Computed values

Ba2O9SrZr3 (Cmmm) | rigid-ion Morse (force field) | minimum optical phonon frequency ω_min at the Γ point (imaginary modes negative) 72.16 1/cm
HfMo2Si2 (I4/mmm) | PBE | ρ_calc 8.623 g/cm³ | average nearest-neighbour interatomic distance 2.508 Å | length of lattice vector a 3.858 Å | c lattice constant 11.04 Å | Mo-site bond length averaged over the 4 nearest neighbours 2.522 Å
Al3GaO6 (Cm), -1.5% biaxial strain in the (010) plane | PBEsol | minimum optical phonon frequency ω_min at the Γ point (imaginary modes negative) 155.8 1/cm
Ge3Si7 (R3m), -1% biaxial strain in the (0001) plane | PBEsol | length of lattice vector a 3.850 Å | c lattice constant 47.81 Å | ρ_calc 3.364 g/cm³ | average nearest-neighbour interatomic distance 2.362 Å | minimum distance from Ge to its nearest neighbors 2.370 Å | distance from germanium to the furthest atom in its first coordination sphere 2.444 Å